Simulation summary

Formula & Case & Functional & Remark & Result \\
\hline
amorphous In-Ga-Zn oxide (In:Ga:Zn = 1:1:4) & Zn atom (bonded to 4 O; 2.80 Å from the defect) at interstitial H (charge -1; as a hydroxyl; nearest metals Ga at 2.4 Å, Ga at 2.6 Å, Ga at 2.6 Å, Zn at 2.7 Å and Zn at 2.8 Å) & r²SCAN & such values missed their lab check; a learned potential made the glass; it may ionize in a larger cell; metals trap two of the electrons, and in HSE06 such forms are almost never as stable as charge +1; includes a lasting rearrangement of the glass & quadrupole coupling C_Q of ⁶⁷Zn 23.5 MHz; field-gradient asymmetry η 0.43 \\
H-Ge(111) surface with each top Ge atom singly terminated & etch step (*Ge)SiH(OH)2 → *GeH + Si(OH)2(g) (Si(OH)2 leaving), lateral cell size: 1.25 nm² & HSE06-D3(BJ)//r2SCAN+rVV10 & r2SCAN+rVV10 missed its lab check on barriers; the group first parts from its back bond & activation barrier 2.36 eV; reverse barrier (from the adsorbed products) 0.69 eV \\
gaseous SnF4(AsH3) & name: (arsine)tetrafluorotin & G0W0@ωB97X-D3(BJ)//ωB97X-D3(BJ) & - & binding energy of occupied level 1 (counted from the highest, with levels of like energy grouped) 12.0 eV \\
bare Ta(110) & surface Ta atom (bonded to 10 Ta, and to 2 Cl of the adsorbate; 0.1 Å above the adsorbate-free surface's top heavy atom; one of 2 alike) beside reacted TaCl5 (split into Cl3Ta (on Ta) and 2 × Cl (on Ta)), coverage 0.81 per nm² & r2SCAN+rVV10 & other products may be lower & shortest bond length Ta-Ta 2.81 Å; longest bond length Ta-Ta 3.37 Å; bond length Ta-Cl (to the adsorbate) 2.82 Å \\
copper segregated at the Ir(111)∥N-terminated wz-AlN(000-1) coincidence interface & on the highest-compression Ir site, 1 solute per 0.77 nm², 4:3 surface-cell ratio, 30° in-plane rotation, AlN under 1% and 1% strain & r²SCAN & not checked against measurements; an idealized interface, with no sites tried inside the AlN & segregation energy from a substitutional site in bulk Ir (negative if bound) 0.46 eV \\
product complex of the gas-phase protolysis Ru(CH2CHCH2)2(cod) + CH3OH → Ru(CH2CHCH2)(CH3O)(cod) + CH3CHCH2 & singlet; cod: 1,5-cyclooctadiene & ωB97X-D3(BJ) & - & entropy at 298 K and 1 bar relative to the separated reactants -153.8 J/(mol K); total Hirshfeld charge on the first reactant's atoms 0.29 e \\
reaction MoHCp(CO)3* → MoH(CO)3* + (Cp)* on Mo(110) precovered with 9.1 NH per nm² & periodic surface cell of 1.75 square nanometres & harmonic transition-state theory on optB88-vdW//rev-vdW-DF2 & the same calculation in rev-vdW-DF2 missed its lab check on clean surfaces' barriers; the layer has a lower arrangement that the search missed; the barrier may be far too high, as the path may not begin at the reactant's lowest pose; only an estimate, as no saddle converged; may be too fast, as any rise to the separated fragments isn't counted & log10 of the reaction probability per collision from the gas (300 °C, if the layer doesn't block it) 0.0 \\
Zn_3 cluster on monolayer WS$_2$ & most stable isomer lying flat on the surface & r2SCAN+rVV10 & - & shortest Zn-Zn distance within the cluster 2.63 Å; shortest distance to a surface S atom 3.02 Å; net Bader charge on the cluster 0.29 e; net Hirshfeld spin moment on the cluster 0.0 μB; adhesion energy against the free cluster frozen in this shape (positive if bound) 0.82 eV \\